Calculated properties

According to transition-state theory on ωB97M-V//r²SCAN+rVV10, the reaction O-[C3H9Si]* + Mo(NMe2)4 → O-Mo(NMe2)3* + [C3H9Si]NMe2 (Mo(NMe2)4 = tetrakis(dimethylamido)molybdenum) at a full inhibitor layer of (dimethylamino)trimethylsilane (bound by SiMe3(NMe2) + H* → SiC3H9* + C2H7N; 2.8 per nm²) on a-SiO2 with an OH site density of 4.1 sites/nm² (1.45 nm² cell, gas at 10 Pa) (remark: not checked against measurements; its electronic state is in doubt; one patch of a glass that a learned potential made; the slab has a lower form; with estimated vibrations) has a log10 of the net rate per site in s⁻¹, ignoring competing reactions (150 °C) of -29.0, a log10 of the net rate per site in s⁻¹, ignoring competing reactions (250 °C) of -24.4 and a log10 of the net rate per site in s⁻¹, ignoring competing reactions (350 °C) of -21.3.